amorphous HfO2 with 6.7 OH per nm², tetrakis(dimethylamido)hafnium adsorbed on a full inhibitor layer of bis(dimethylamino)dimethylsilane (bound by SiMe2(NMe2)2 + H* → SiC4H12N* + C2H7N; 1.7 per nm²), 1.19 nm² cell
functional: transition-state theory on r²SCAN+rVV10
remark: not checked against measurements; one patch of a glass that a learned potential made; with estimated vibrations
Arrhenius activation energy Ea,des for desorption of the intact molecule, T = 250 °C: 0.79 eV
log10 of the pre-exponential for desorption of the adsorbed molecule without reaction, in s⁻¹, at 250 °C: 19.1
log10 of the rate constant for non-dissociative desorption in s⁻¹ at 150 °C: 9.6
log10 of the rate constant for non-dissociative desorption in s⁻¹ at 250 °C: 11.4
log10 of the rate constant for non-dissociative desorption in s⁻¹ at 350 °C: 12.7

Cu native-oxide surrogate, Cu2O(100) with 5.6 bridging OH per square nanometer, aniline adsorbed, 1.43 nm² supercell
functional: transition-state theory on rev-vdW-DF2//r²SCAN+rVV10
remark: not checked against measurements
Arrhenius activation energy Ea,des for desorption of the intact molecule, T = 250 °C: 0.65 eV
log10 of the rate constant for non-dissociative desorption in s⁻¹ at 150 °C: 9.6
log10 of the rate constant for non-dissociative desorption in s⁻¹ at 250 °C: 11.1
log10 of the rate constant for non-dissociative desorption in s⁻¹ at 350 °C: 12.1
log10 of the rate constant for non-dissociative desorption in s⁻¹ at 450 °C: 12.8

a-SiO2 with an OH site density of 4.1 sites/nm², (cyclopentadienyl)tris(dimethylamido)hafnium adsorbed on a full inhibitor layer of (dimethylamino)trimethylsilane (bound by SiMe3(NMe2) + H* → SiC3H9* + C2H7N; 2.8 per nm²), less one molecule per cell,, 1.45 nm² supercell
functional: transition-state theory on optB88-vdW//r²SCAN+rVV10
remark: not checked against measurements; one patch of a glass that a learned potential made; the slab has a lower form; with estimated vibrations
Arrhenius activation energy Ea,des for desorption of the intact molecule, T = 250 °C: 0.91 eV
log10 of the rate constant for non-dissociative desorption in s⁻¹ at 150 °C: 8.2
log10 of the rate constant for non-dissociative desorption in s⁻¹ at 250 °C: 10.3
log10 of the rate constant for non-dissociative desorption in s⁻¹ at 350 °C: 11.7

hydroxylated monoclinic ZrO2(-111), with 4.5 bridging OH per nm², tricarbonyl(trimethylenemethane)ruthenium adsorbed on a full inhibitor layer of butanethiol (bound by BuSH + OH* → C4H9S* + H2O; 3.0 per nm²), less one molecule per cell,, 1.33 nm² cell
functional: transition-state theory on HSE06-D3(BJ)//r²SCAN+rVV10
remark: not checked against measurements; with estimated vibrations
Arrhenius activation energy Ea,des for desorption of the intact molecule, T = 250 °C: 1.00 eV
log10 of the rate constant for non-dissociative desorption in s⁻¹ at 150 °C: 6.1
log10 of the rate constant for non-dissociative desorption in s⁻¹ at 250 °C: 8.4
log10 of the rate constant for non-dissociative desorption in s⁻¹ at 350 °C: 9.9

clean (0001) facet of Ru, dicarbonyl(cyclopentadienyl)cobalt adsorbed on a full inhibitor layer of aniline (bound by aniline → C6H6N* + ½ H2; 1.9 per nm²), 1.57 nm² supercell
functional: transition-state theory on r²SCAN+rVV10
remark: not checked against measurements; with estimated vibrations
Arrhenius activation energy Ea,des for desorption of the intact molecule, T = 250 °C: 3.30 eV
log10 of the pre-exponential for desorption of the adsorbed molecule without reaction, in s⁻¹, at 250 °C: 18.6
log10 of the rate constant for non-dissociative desorption in s⁻¹ at 150 °C: -20.7
log10 of the rate constant for non-dissociative desorption in s⁻¹ at 250 °C: -13.2
log10 of the rate constant for non-dissociative desorption in s⁻¹ at 350 °C: -8.1

clean (110) facet of W, bis(cyclopentadienyl)dihydridomolybdenum adsorbed on a full inhibitor layer of bis(dimethylamino)dimethylsilane (bound by SiMe2(NMe2)2 → SiC4H12N* + C2H6N*; 1.3 per nm²), 1.48 nm² supercell
functional: transition-state theory on r²SCAN+rVV10
remark: not checked against measurements; with estimated vibrations
Arrhenius activation energy Ea,des for desorption of the intact molecule, T = 250 °C: 0.58 eV
log10 of the pre-exponential for desorption of the adsorbed molecule without reaction, in s⁻¹, at 250 °C: 17.0
log10 of the rate constant for non-dissociative desorption in s⁻¹ at 150 °C: 10.1
log10 of the rate constant for non-dissociative desorption in s⁻¹ at 250 °C: 11.5
log10 of the rate constant for non-dissociative desorption in s⁻¹ at 350 °C: 12.4

a-Ta2O5 with an OH site density of 4.7 sites/nm², bis(ethylcyclopentadienyl)ruthenium adsorbed on a full inhibitor layer of acetylacetone (enol) (bound by Hacac + OH* → C5H7O2* + H2O; 3.1 per nm²), less one molecule per cell,, 1.27 nm² supercell
functional: transition-state theory on HSE06-D3(BJ)//r²SCAN+rVV10
remark: not checked against measurements; one patch of a glass that a learned potential made; the slab has a lower form; with estimated vibrations
Arrhenius activation energy Ea,des for desorption of the intact molecule, T = 250 °C: 1.09 eV
log10 of the rate constant for non-dissociative desorption in s⁻¹ at 150 °C: 5.3
log10 of the rate constant for non-dissociative desorption in s⁻¹ at 250 °C: 7.8
log10 of the rate constant for non-dissociative desorption in s⁻¹ at 350 °C: 9.4

a-Al2O3 with an OH site density of 7.2 sites/nm², Mo(C6H6)2 adsorbed on a full inhibitor layer of acetic acid (bound by AcOH + OH* → C2H3O2* + H2O; 5.4 per nm²), less one molecule per cell,, 1.11 nm² supercell
functional: transition-state theory on optB88-vdW//r²SCAN+rVV10
remark: not checked against measurements; a structure isn't fully relaxed; one patch of a glass that a learned potential made; the reference layer relaxed to a lower form; the slab has a lower form; with estimated vibrations
Arrhenius activation energy Ea,des for desorption of the intact molecule, T = 250 °C: 0.88 eV
log10 of the rate constant for non-dissociative desorption in s⁻¹ at 150 °C: 5.9
log10 of the rate constant for non-dissociative desorption in s⁻¹ at 250 °C: 7.9
log10 of the rate constant for non-dissociative desorption in s⁻¹ at 350 °C: 9.3